With RPBE, we obtain for Cu at the Σ11 (113)[1-10] symmetric tilt grain boundary in fcc Rh (1.19 solute atoms per nm²) (remark: the same calculation in r2SCAN missed its lab check) a ΔE_seg of the lowest-energy segregation site vs. the most stable bulk Rh site (negative = favourable) of -0.12 eV.